Simulation summary

Compound & Symmetry & Case & Functional & Remark & Result \\
\hline
NiAs-type MoN & P63/mmc & - & vdW-DF2 & - & near-Fermi-level density of states (DOS, window half-width ≈ 0.2 eV) 0.473 states/eV per atom \\
Ta2Be & I4/mcm & on the lattice of Ta2Si & DFT (PBEsol) & - & near-Fermi-level density of states (DOS, window half-width ≈ 0.2 eV) 0.679 states/eV per atom; orientationally averaged unscreened plasma frequency 4.022 eV; ωp (basal plane) 3.788 eV; free-carrier plasma energy in the c direction 4.454 eV; direction-averaged ρλ 12.16 10⁻¹⁶ Ω m²; (ρλ)_ab 13.84 10⁻¹⁶ Ω m² \\
BiCd₂ & P6/mmm & - & DFT (PBE) & doubtful & near-Fermi-level density of states (DOS, window half-width ≈ 0.2 eV) 0.535 states/eV per atom \\
sodium antimonide & Pmm2 & external pressure of 4 GPa & LAK & doubtful & near-Fermi-level density of states (DOS, window half-width ≈ 0.2 eV) 0.190 states/eV per atom; Fermi-surface average of vF 7.853 10⁵ m/s \\
In₅N₂P₃ & Cm & biaxially strained by -3% in the (112̄0) plane, cell otherwise fixed & BLYP & - & near-Fermi-level density of states (DOS, window half-width ≈ 0.2 eV) 0.074 states/eV per atom \\
PtRu₃ & Pmm2 & - & DFT (PBEsol) & - & near-Fermi-level density of states (DOS, window half-width ≈ 0.2 eV) 1.043 states/eV per atom; Fermi-surface average of vF 4.006 10⁵ m/s \\
AgAuB₂C₂ & P3̄m1 & (0001) biaxial strain, ε = -2% & vdW-DF-cx & - & near-Fermi-level density of states (DOS, window half-width ≈ 0.2 eV) 0.246 states/eV per atom \\
MgAg3 & Cmmm & - & LAK & - & near-Fermi-level density of states (DOS, window half-width ≈ 0.2 eV) 0.263 states/eV per atom; Fermi-surface average of vF 11.75 10⁵ m/s \\